Simulation summary

bare Ru(0001), TiI4 adsorbed on a full inhibitor layer of aniline (bound by aniline → C6H6N* + ½ H2; 1.9 per nm²), 1.57 nm² cell; r²SCAN+rVV10; shortest distance from the molecule's I to the surface's Ru: 2.71 Å; shortest distance from the molecule's Ti to the surface's Ru: 2.41 Å; Ti height of the precursor above the pristine layer's top heavy atom: -0.1 Å; net Bader charge of the adsorbed molecule: -0.17 e
amorphous HfO2 with 6.7 OH per nm², reaction O-H* + GaCl3 → O-GaCl2* + HCl at a full inhibitor layer of (dimethylamino)trimethylsilane (bound by SiMe3(NMe2) + H* → SiC3H9* + C2H7N; 2.5 per nm²), less one molecule per cell,, 1.19 nm² cell; r²SCAN+rVV10 (remark: not checked against measurements; one patch of a glass that a learned potential made); final-state energy with products adsorbed, relative to reactants at infinite separation: -1.75 eV; net reaction energy with reactants and products at infinite separation: -1.34 eV
amorphous SiO₂ film surface with an areal OH density of 4.1/nm², Mo(CO)6 adsorbed on a full inhibitor layer of (dimethylamino)dimethyl(octyl)silane (bound by SiMe2(nOct)(NMe2) + H* → SiC10H23* + C2H7N; 2.8 per nm²), 1.45 nm² periodic slab, gas held at 10 Pa; transition-state theory on ωB97M-V//r²SCAN+rVV10 (remark: not checked against measurements; one patch of a glass that a learned potential made; the slab has a lower form; with estimated vibrations); log10 of the equilibrium fractional coverage by the intact molecule at 250 °C, ignoring reactions: -5.3
clean TiN(100), Mo(CO)6 adsorbed on a full inhibitor layer of trichloro(propyl)silane (bound by Si(nPr)Cl3 → SiC3H7Cl2* + Cl*; 1.7 per nm²), lateral cell area: 1.78 nm²; optB88-vdW//r²SCAN+rVV10 (remark: not checked against measurements); molecular E_ads, negative for exothermic adsorption: -1.14 eV
Cl(0.5 ML, fourfold hollow)/Cu(100) in a c(2×2) structure, reaction Cl* + MoO2Cl2 → MoO2Cl3* (bound by one of its O in the place of that Cl), 1.01 nm² periodic slab, gas held at 10 Pa; transition-state theory on r²SCAN+rVV10 (remark: this method missed its lab check on sticking probabilities; a higher saddle may lie on the way; the saddle may be that of another motion; with estimated vibrations); log10 of the pre-exponential factor for the reaction from the adsorbed state in s⁻¹ at 250 °C: 11.5; log10 of the first-order rate constant for reaction of the adsorbed species, in s⁻¹, at 250 °C: 3.8
pristine W(110), Mo(C6H6)2 adsorbed on a full inhibitor layer of butanethiol (bound by BuSH → C4H9S* + ½ H2; 6.1 per nm²), less one molecule per cell,, lateral cell area: 1.48 nm²; r²SCAN+rVV10 (remark: not checked against measurements; a structure isn't fully relaxed; the reference layer relaxed to a lower form); molecular E_ads, negative for exothermic adsorption: -0.53 eV